Computed values

compound; space group; method; free-carrier plasma frequency ωp [eV]
Sn3Li10Na2Sb; P4/mmm, no. 123; r²SCAN, from the optical spectrum; 4.12